Pd5AgTa4 (space group Cmmm, #65); PET-OMat-S (machine-learned potential); frequency of the lowest Γ-point optical mode (negative values denote imaginary frequencies): 65.75 cm-1
Co2LaGeP (space group I4mm, #107); r2SCAN+rVV10; E_f: -0.80 eV per atom
SrZrAg2Zn2 (space group P-3m1); DFT-r2SCAN; crystal density: 6.604 g/cc; ⟨dNN⟩: 2.822 Å; length of lattice vector a: 4.553 Å; c-axis lattice parameter: 7.360 Å; mean distance d_avg of the 7 nearest atoms from the Ag site: 2.806 Å
CsPN2 (space group Fd-3m, #227); DFT-r2SCAN; cell volume per atom: 13.8 Å³ per atom
CuCdY (space group I4mm, #107), using the YAgCu cell parameters; DFT-PBEsol; in-plane ρ0 × λ (⊥ c): 13.10 10⁻¹⁶ Ω m²; (ρλ)_c: 20.78 10⁻¹⁶ Ω m²
Co4WMoHf6 (space group I4/mmm, #139), using the Al6MoWCo4 cell parameters; vdW-DF-C09; D(E) averaged from about 0.4 eV below to about 0.4 eV above EF: 0.820 states/eV per atom
K5H4I (space group Immm); r2SCANh; calculated VBM–CBM gap: 4.50 eV
BiNa2Cs (space group Pmmn, #59), uniaxial [010] strain of -1%; DFT-PBEsol; frequency of the lowest Γ-point optical mode (negative values denote imaginary frequencies): 37.97 cm-1
In2Ca3O6 (space group I4/mmm, #139); DFT-HSE06; cell volume per atom: 14.5 Å³ per atom
CdB2SiO6 (space group R-3, #148); DFT-PBEsol; static relative permittivity: 9.4
Ni2YGeP (space group I4mm, #107); PET-OMat-S (machine-learned potential) (remark: without LO-TO splitting); top zone-centre optical mode: 323 cm-1
Zn2PSe4 (space group I-42m); r2SCAN+rVV10+SOC; calculated VBM–CBM gap: 0.00 eV
ordered ZnS0.8Te0.2 (space group R3m, #160); DFT-PBEsol; compression modulus: 70 GPa
InRuZr2 (space group P4/mmm, #123), using the Zr2FeIn cell parameters; PET-OMat-S (machine-learned potential); frequency of the lowest Γ-point optical mode (negative values denote imaginary frequencies): 106.8 cm-1
Mg4RbP2As (space group P4/mmm, #123), uniaxially strained by +3.6% along [100], zero transverse strain; PET-OMat-S+D3(BJ) (machine-learned potential) (remark: without LO-TO splitting); top zone-centre optical mode: 358 cm-1
Zn2Cd3Se2Te3 (space group Imm2, #44), biaxial ε∥ = +1%, (010) plane; DFT-HSE06; frequency of the lowest Γ-point optical mode (negative values denote imaginary frequencies): 32.06 cm-1
TaCuAl2 (space group P4/mmm); MS1; cell volume per atom: 14.6 Å³ per atom
Mo2Nb (space group P4/mmm, #123); DFT-r2SCAN; crystal density: 9.656 g/cc; ⟨dNN⟩: 2.757 Å; length of lattice vector a: 3.194 Å; c-axis lattice parameter: 9.604 Å; mean distance d_avg of the 8 nearest atoms from the Nb site: 2.783 Å
SnSc2P (space group R-3m, #166); HISS; compression modulus: 85 GPa
PbTaTi2 (space group P4/mmm, #123); DFT-r2SCAN; Debye temperature derived from elastic moduli: 299.2 K
B2 CoGa (space group Pm-3m); DFT-PBEsol; second-order elastic constant C44: 123.3 GPa; Poisson's ratio (Voigt–Reuss–Hill average): 0.334; isotropic aggregate VP: 5.696 km s⁻¹; isotropic aggregate VS: 2.841 km s⁻¹; Debye temperature derived from elastic moduli: 421.1 K
Mo3TiCN3 (space group P3m1, #156); SevenNet-l3i5 (machine-learned potential); compression modulus: 302 GPa
PdCo4Pt (space group P2/m, #10); PBEsol+SOC; D(E) averaged from about 0.2 eV below to about 0.2 eV above EF: 0.904 states/eV per atom; largest atomic spin magnetic moment: 1.791 Bohr magnetons; largest orbital moment magnitude on any atom: 0.076 Bohr magnetons
Al4P2AsSb (space group Amm2, #38), biaxial ε∥ = -1.5%, (001) plane; M06-2X; calculated VBM–CBM gap: 3.08 eV
SnAuAs (space group P3m1, #156); SevenNet-l3i5 (machine-learned potential); VRH shear modulus G: 17.57 GPa; isotropic Young's modulus in the Voigt–Reuss–Hill (VRH) scheme: 48.45 GPa; second-order elastic constant C11: 93.88 GPa; second-order elastic constant C12: 51.15 GPa; second-order elastic constant C13: 58.54 GPa; second-order elastic constant C33: 77.63 GPa
RhAgCs2H6 (space group P-3m1, #164); PET-OMAD-S (machine-learned potential); cell volume per atom: 17.3 Å³ per atom
BaGa2O4 (space group Ama2); AK13; CBM effective mass: 0.51 m_0
Pb2Rh (space group I4/mcm, #140), using the RhSn2 cell parameters; PET-OMAD-S (machine-learned potential); frequency of the lowest Γ-point optical mode (negative values denote imaginary frequencies): 69.48 cm-1
In2Ga3P4Sb (space group R3m); PET-MAD-S 1.6 (machine-learned potential); frequency of the lowest Γ-point optical mode (negative values denote imaginary frequencies): 39.13 cm-1
Mg3Cu2Rh (space group P4/mmm, #123); DFT-HSE06; compression modulus: 80 GPa
Cd4Mg3S5Se2 (space group R3m, #160); DFT-PBEsol; hole effective mass (harmonic mean over directions): 0.480 m_0; VRH shear modulus G: 16.63 GPa; isotropic Young's modulus in the Voigt–Reuss–Hill (VRH) scheme: 45.42 GPa; second-order elastic constant C11: 80.80 GPa; second-order elastic constant C12: 48.65 GPa
YZrB4 (space group P6/mmm), 1 + 1 superlattice; DFT-r2SCAN; D(E) averaged from about 0.4 eV below to about 0.4 eV above EF: 0.225 states/eV per atom; intraband plasma frequency ωp (isotropic average): 5.262 eV; bare in-plane plasma frequency ωp,ab: 5.451 eV; c-axis Drude plasma frequency: 4.862 eV; bulk resistivity × MFP, directional mean: 13.06 10⁻¹⁶ Ω m²; in-plane ρ0 × λ (⊥ c): 12.10 10⁻¹⁶ Ω m²